Simulation summary

Task: estimate the DFT-r2SCAN result for terbium cobalt germanide (Tb2Co2Ge) (Cmmm).
Answer: bulk modulus K 88 GPa

Q: What does DFT-r2SCAN give for intermetallic ThScSn (P63/mmc)?
A: The bulk modulus K is 78 GPa.

Task: estimate the DFT-r2SCAN result for Nb2Te2Se (P21/m).
Answer: bulk modulus K 63 GPa

Task: estimate the DFT-r2SCAN result for Pd14GaSi (P4/mmm).
Answer: bulk modulus K 183 GPa

Task: estimate the DFT-r2SCAN result for strontium silver germanide (SrAgGe) (P-6m2).
Answer: bulk modulus K 47 GPa

Q: What does DFT-r2SCAN give for huntite-type GdGa3(BO3)4?
A: The bulk modulus K is 195 GPa.

Task: estimate the DFT-r2SCAN result for barium titanium tantalum oxide (Ba6Ti7Ta9O42) (Cm).
Answer: bulk modulus K 151 GPa

Task: estimate the r2SCAN+rVV10 result for intermetallic Sc3Ni2 (P4/mbm).
Answer: bulk modulus K 98 GPa

Q: What does DFT-r2SCAN give for skutterudite Sn3Ir2Te3?
A: The bulk modulus K is 93 GPa.

Task: estimate the DFT-r2SCAN result for Fe7Ni2 (Fmmm).
Answer: bulk modulus K 182 GPa

Task: estimate the DFT-r2SCAN result for Hf4C3O (Cmmm).
Answer: bulk modulus K 242 GPa

Task: estimate the DFT-r2SCAN result for CsCeSiSe4 (P212121).
Answer: bulk modulus K 19 GPa

Task: estimate the DFT-r2SCAN result for MgTaB4 (P6/mmm).
Answer: bulk modulus K 210 GPa

Q: What does r2SCAN+rVV10 give for BaAu2GeSe4 (C2221)?
A: The bulk modulus K is 35 GPa.

Q: What does DFT-r2SCAN give for intermetallic HfTi2Sn (Cmcm)?
A: The bulk modulus K is 112 GPa.

Task: estimate the DFT-r2SCAN result for lithium titanium oxide (Li2Ti6O13) (C2/m).
Answer: bulk modulus K 141 GPa

Task: estimate the DFT-r2SCAN result for lutetium cobalt boride (Lu5Co2B6) (R-3m).
Answer: bulk modulus K 117 GPa

Q: What does DFT-r2SCAN give for Sr3Rh(CN)3 (P63/m)?
A: The bulk modulus K is 62 GPa.

Q: What does r2SCAN+rVV10 give for palladium germanide (Pd5Ge) (C2/m)?
A: The bulk modulus K is 181 GPa.

Q: What does DFT-r2SCAN give for intermetallic TiTa3 (Fm-3m)?
A: The bulk modulus K is 168 GPa.

Q: What does DFT-PBEsol give for InGeTe (R-3m)?
A: The bulk modulus K is 26 GPa.

Measurements on LiCrO2 (R-3m) find a bulk modulus of 161 GPa.
Task: estimate the r2SCAN+U result for layered LiCrO2.
Answer: bulk modulus K 139 GPa

Q: What does DFT-r2SCAN give for β-Li3PO4 (Pmn21)?
A: The bulk modulus K is 77 GPa.

Q: What does DFT-PBEsol give for intermetallic HgCd2 (I4/mmm)?
A: The bulk modulus K is 57 GPa.